Computed values

According to r²SCAN+rVV10, the (102) surface of AcCdSbSe (Pmmn) has a surface energy of 0.65 J/m².
At the r2SCAN level, Ge2SeS2 (P2_1/c) shows a shear elastic modulus of 8 GPa and an elastic modulus (E) of 20 GPa.
At the r2SCAN level, the titanium tantalum oxide Ti4Ta2O13 (C2/m) shows a net magnetic moment μ of 0.00 μ_B/atom.
At the r2SCAN level, ordered Hg0.5Cd0.5SiAs2 (P222_1) shows a net magnetic moment μ of 0.00 μ_B/atom.
At the r²SCAN+rVV10 level, a (11-20)-oriented surface of lithium scandium rhodium bromide LiSc6RhBr12 (R-3) shows a CO adsorption energy E_ads from the exchange-correlation functional used in this trial of -0.64 eV and an intramolecular bond distance in adsorbed CO of 1.125 Å.
According to r²SCAN+D4, the (100) surface of Hf5TiTe4 (Cmmm) has a surface energy of 0.16 J/m².
According to r²SCANh, Bi3HfTiTa11O36 (P1) has a theoretical energy gap of 4.14 eV.
According to r²SCAN with independent particles and G0W0's gap, scandium orthoaluminate perovskite (gap: G0W0, wavelength: 193, thickness: 500) has a spread of the absorption onset energy E_onset between polarisations of 0.11 eV, an α at λ = 193 nm of 0.00 per μm, a photovoltaic efficiency limit for an absorber thickness of 500 nm of 0.0 %, an IPA optical dielectric constant of 3.52 and an Abbe no. of 64.4.
According to PBEsol, NaSr6O6F (R-3) has a shear elastic modulus of 48 GPa and an elastic modulus (E) of 119 GPa.
According to r2SCAN, the lithium copper tantalum sulfide LiCuTa2S4 (P2_1/m) has a volume of 16.0 Å³/atom.
At the r2SCAN level, Nb3WIr2Pt6 (Amm2) shows a volume of 15.5 Å³/atom.
At the r²SCAN+rVV10 level, ordered In0.5Ga0.5As (Pmn2_1) shows a mass density of 5.51 g/cm3, an energy above the lowest-energy combination of other phases of 15 meV atom⁻¹ and a crystal binding energy relative to isolated atoms of 3.34 eV atom⁻¹.
At the r2SCAN level, Na7Be8MnSiO4(AsO4)7(110) (C2) shows a surface energy of 0.73 J/m².
According to r2SCAN, Nb11WSi11B(110) (Amm2) has a surface energy of 1.67 J/m².
At the r2SCAN level, Ba2Sr3O(O2)4 (P1) shows a formation energy per atom of -2.19 eV atom⁻¹.
According to LDA, Hf3TiPoTe (P4mm) has a volume of 22.8 Å³/atom.